* zinc-blende gallium(III) arsenide [F-43m], H in an interstitial position complexed with a N-on-As substitution, M_tot = 1 μ_B at q = 0, M_tot = 0 μ_B at q = -1, metastable state at q = -1: DFT-r2SCAN (remark: one charge would lose its carrier to a band; such energies were too low in their lab check) vertical photoionization energy (electron release from charge -1) 0.14 eV, vertical emission energy if radiative (hole capture at charge -1) 0.82 eV
* surface obtained by adding 8.4 O atoms per nm² to the bare (100) face of TiN, recoil ejection of O from the surface, PKA: outermost O with 2 O–Ti bonds to the surface, E_PKA = 11.04 eV, direction: outward normal, cell: 0.71 nm², temperature: 0 K, one trajectory: r2SCAN molecular dynamics greatest force pulling the O back 5.47 eV/Å, rise of the O at the greatest force 1.16 Å, angle of its flight from the normal (as the O comes clear) 28 degrees, kinetic energy of its lateral motion (as the O comes clear) 0.40 eV, kinetic energy of the slab (as the O comes clear) 1.00 eV, largest displacement in the slab (as the O comes clear) 0.48 Å
* TaN(001)/m-HfO2(001)/TaN(001) MIM structure, N atom (bonded to 5 Ta at 2.07 to 2.70 Å; 3.2 Å from the defect's centre; in the electrode's outer plane) at C on O's site (2.2 Å into the monoclinic HfO2(001) from the electrode's outer plane) in a stack: PBEsol ΔSCF on r2SCAN geometries (remark: atoms' shifts narrowly missed their lab check; one small model of the interface; the stack has a lower, rebuilt form) core-level N 1s binding energy (from the Fermi level, calibrated to one measured line) 397.58 eV, core-level N 1s binding-energy shift (relative to the mean line inside the electrode without the defect) -0.43 eV, initial-state part of the N 1s shift (relative to the mean line inside the electrode without the defect) -0.39 eV, final-state (screening) part of the N 1s shift (relative to the mean line inside the electrode without the defect) -0.04 eV
* (-111)-oriented monoclinic HfO2 with a bare surface, gain peak (mostly the antisymmetric C-H stretch of CH3 bonded to N) in the infrared difference spectrum (after less before, reacting groups only, field normal to the surface, 20 cm-1 line width) of the step SiMe2(NMe2)2 → SiMe2(NMe2)* + NMe2*, cell area 1.3 nm²: r2SCAN+rVV10 (remark: such values missed their lab check in r2SCAN+rVV10; the product may have lower forms) harmonic wavenumber 3035 cm-1
* reaction AlCpCl* → Al(Cp)* + Cl* on Al/Cu-terminated η2-CuAl(001) (axes b < c < a): RPBE//rev-vdW-DF2 (remark: this method puts whole depositions too far uphill) reaction energy (each species adsorbed separately) -0.10 eV
* diplatinum silicide [I4/mmm], self-supporting film (orientation (112), thickness 1.43 nm), 7-atomic-layer-thick film: RPBE on rescaled r2SCAN geometries (remark: this method missed its lab check on elements' work functions) work function 5.10 eV
* amorphous oxide of Ga and Zn in the atomic ratio 5:1, Zn atom (bonded to 4 O; 3.58 Å from the defect) at an O vacancy with one H 2.8 Å away (charge -1; as H on metal; the missing O was bonded to 3 Ga; the metals nearest to the vacant site are Ga at 1.5 Å, Ga at 1.6 Å, Ga at 2.3 Å, Ga at 2.9 Å and Ga at 3.1 Å): LAK on r2SCAN geometries (remark: such values missed their lab check; a learned potential made the glass; metals trap two of the electrons) quadrupole coupling C_Q of ⁶⁷Zn 31.1 MHz
* cobalt monosilicide [P213], self-supporting film (orientation (100), thickness 1.75 nm), 32 atomic layers, both surfaces ending in Co/Si, truncated 0.87 Å above the next Co/Si layer, ordered top-side F adsorbate layer, 5.2 × 10¹⁴ atoms/cm²: RPBE on rescaled r2SCAN geometries (remark: functionals differ widely on its moments) density of states at the Fermi level (per atom of the conductor) 0.445 states/(eV atom)
* atomic H adsorbed on Rh(211) precovered with 7.5 CH3 per nm², 1.07 nm² cell: rev-vdW-DF2 shortest bond from adsorbate H to surface Rh 1.83 Å
* W(110), with half a layer of O in threefold hollows (2×1), reaction H2S → SH* + H* (dissociative adsorption), 1.13 nm² cell: rev-vdW-DF2//r2SCAN+rVV10 (remark: not checked against measurements) adsorption energy before reaction (negative if bound) -0.70 eV, reaction energy (from the separated reactants to the product) -1.87 eV, reaction energy (from the separated reactants to the product, at the best site found) -1.93 eV
* amorphous oxide of In and Zn in the atomic ratio 1:3, O atom (bonded to 2 In and 2 Zn; 2.59 Å from the defect) at an O vacancy holding one H (charge +1; as H on metal; the missing O was bonded to 3 In and 1 Zn; nearest metals In at 2.0 Å, In at 2.3 Å, Zn at 2.6 Å, In at 2.7 Å and In at 3.6 Å): HSE06 on r2SCAN geometries (remark: such values missed their lab check; a learned potential made the glass) quadrupole coupling C_Q of ¹⁷O -3.52 MHz
* ordered Hf0.5Zr0.5O2 [Pc], F-on-O substitution complexed with a C-on-O substitution, polar orthorhombic phase, Hf and Zr in alternate (001) planes, charge 0, spin 1/2, on the O site with 1 Hf and 2 Zr at a mean 2.11 Å and the O site with 2 Hf and 2 Zr at a mean 2.19 Å, about C1 symmetry, nucleus: Hf with 6 O at 2.07 to 2.31 Å and 1 C at 2.26 Å, 2.26 Å from the atom with the most spin: DD-PBE0 on HSE06 geometries (remark: this charge is never the stable one; the isotropic part lacks core polarization) isotropic ¹⁷⁷Hf hyperfine coupling a 79.6 MHz, axial ¹⁷⁷Hf hyperfine coupling b (A∥ = a + 2b) 12.8 MHz
* extra hydrogen atom in an interstitial position near the (001) Si/SiO2 boundary (atomistic model 3), in a-SiO2, 1.3 Å from interface 1, bonded to 1 Si when q = +1 and to 1 Si when q = -1, EF − E_VBM(Si) = 0, H2 molecular reference: DFT-r2SCAN (remark: one site in one model; not checked against measurements) formation energy (charge +1) -0.24 eV
* wurtzite indium(III) nitride, Si-on-In substitution, q = +1, defect density 1×10²⁰ cm⁻³, without phonon-carrier scattering: HSE06 (partly with r2SCAN force constants) + T-matrix and Boltzmann transport (remark: the same calculation in r2SCAN missed its lab check on dopants that give free carriers; the defect's scattering is probably a little low) mean phonon-defect scattering rate from the force-constant change alone (0.5 THz) 0.0094 ns⁻¹, mean phonon-defect scattering rate from the force-constant change alone (1 THz) 0.15 ns⁻¹, mean phonon-defect scattering rate from the force-constant change alone (1.5 THz) 0.85 ns⁻¹, mean phonon-defect scattering rate from the force-constant change alone (2 THz) 3.3 ns⁻¹, mean phonon-defect scattering rate from the force-constant change alone (3 THz) 31 ns⁻¹, mean phonon-defect scattering rate from the force-constant change alone (4 THz) 52 ns⁻¹
* (0001) face of bare ruthenium, ordered monolayer of C6H6O (R-OH → RO* + ½ H2, R = phenyl), molecules packed at 3.97 per nm², 2 to a cell: r2SCAN+rVV10 on rev-vdW-DF2 geometries (remark: not checked against measurements) work function of the uncoated surface 5.18 eV
* F/NH-terminated β-Si3N4(0001) (6.0 F/nm², 6.0 NH/nm²), reaction Si* + F* + CF3COOH(g) → Si(CF3COO)* + HF(g) at a top Si atom (originally bonded to 3 N and 1 F), 1.50 nm² surface cell: r2SCAN+rVV10 (remark: not checked against measurements) reaction energy of the ligand's uptake 0.45 eV
* SiH4 on the Si-terminated (10-12) surface of NbSi2 precovered with 9.1 Cl/nm², surface cell area 1.53 nm²: RPBE//rev-vdW-DF2 (remark: the same calculation in rev-vdW-DF2 missed its lab check on clean surfaces; the surface itself rearranges; an adsorbed state may be short-lived; the layer has a lower arrangement that the search missed; the search may have missed a lower arrangement of the layer; may include a further rebuilding of the surface; it binds differently on the clean surface) change in adsorption energy from the clean surface (positive if weaker) 0.38 eV
* gaseous BEtCl, name: chloro(ethyl)boron: binary-encounter-Bethe (BEB) theory on G0W0 levels//ωB97X-D3(BJ) (remark: not checked against measurements) electron energy at the peak of the ionization cross section 70 eV
* H_O in a-InMgO (In:Mg = 5:1): HISS (remark: a learned potential made the glass; not checked against measurements; only 6 of 12 sites gave a value; leaves out sites that trap nothing; some of its traps are shallow in r2SCAN, and may ionise in a larger cell) standard deviation over sites of the transition level (+1/-1) 0.36 eV, standard deviation over sites of the transition level (+1/-1, after any downhill hop at each charge) 0.42 eV
* amorphous Ga-Zn oxide (Ga:Zn = 1:1), Zn atom (with a share of the trapped electrons; neighbours O at 1.98, 1.98 and 2.28 Å; nearest metal Ga at 2.38 Å; 2.39 Å from the defect) at interstitial H (charge -1; as a hydroxyl; nearest metals Ga at 2.3 Å, Zn at 2.4 Å, Zn at 2.6 Å, Zn at 2.7 Å and Zn at 2.9 Å): r2SCAN ΔSCF (remark: not checked against measurements; a learned potential made the glass; metals trap two of the electrons; without the cell's charged background, about 0.2 eV higher per unit of positive charge) core-level Zn 2p binding-energy shift (relative to its element's mean in the defect-free film) -0.12 eV
* CCHCO* dissociation into CHC* and CO* on Pt(111): harmonic transition-state theory on r2SCAN+rVV10//rev-vdW-DF2 (remark: the same calculation in rev-vdW-DF2 missed its lab check on barriers) log10 of the forward rate constant in s⁻¹ (200 °C) 5.3, log10 of the forward rate constant in s⁻¹ (300 °C) 6.8, log10 of the forward rate constant in s⁻¹ (400 °C) 7.9, log10 of the backward rate constant in s⁻¹ (300 °C, per site at unit coverages) 4.2
* amorphous In-Ga oxide (In:Ga = 1:2), Ga atom (bonded to 4 O; 3.30 Å from the defect) at interstitial H (charge -1; as H on metal; nearest metals Ga at 1.6 Å, In at 1.9 Å, Ga at 2.9 Å, Ga at 3.3 Å and In at 3.6 Å): DFT-r2SCAN (remark: not checked against measurements; a learned potential made the glass; usually not the lowest form at this charge; without the cell's charged background, about 0.2 eV higher per unit of positive charge; with the core hole its sign may differ) initial-state Ga 1s binding-energy shift (relative to its element's mean in the defect-free film) 0.00 eV, initial-state Ga 1s binding-energy shift (relative to the same atom without the defect) 0.06 eV
* Te on Si's site near the interface of pseudomorphic Si0.75Ge0.25 on Si(001), 2.1 Å into the Si0.75Ge0.25 from interface 1, at a site bonded to 4 Si, Fermi level at the VBM of Si0.75Ge0.25, against trigonal Te and Si: HISS (remark: one site in one model; includes a wider rearrangement of the stack; not checked against measurements) formation energy (charge +2) 0.72 eV, formation energy (charge +1) 1.48 eV, formation energy (charge 0) 2.48 eV
* otherwise H-covered GaN(0001), strained by −3.0% in its plane, reaction NH3(g) + CH3* → NH2* + CH4(g) (exchange with a surface group; the molecule's H atom bonds to the surface group's C atom, and the rest of the molecule stays on the surface) at a surface Ga atom, H on three top atoms in four, a neighbouring Ga bears H, 0.99 nm² cell: HSE06-D3(BJ)//r2SCAN+rVV10 (remark: not checked against measurements) activation barrier (from the adsorbed state) 1.58 eV, transition-state energy (relative to the separated reactants) -0.39 eV, reverse barrier (from the adsorbed products) 0.21 eV